First-principles data

We ran rev-vdW-DF2 on F atom transfer from adsorbed WF<sub>3</sub> to the Si-terminated (112) surface of tetragonal WSi<sub>2</sub>, leaving WF<sub>2</sub>* (remark: further bonds break past the saddle) and found that its W-F bond length in the transition state (breaking bond) is 2.59 Å, its magnitude of the imaginary frequency at the transition state in the rigid-slab approximation is 110 cm-1, its q<sub>Bader</sub>(ads) at the TS is -1.25 e and its ZPE correction to the forward barrier is -0.01 eV.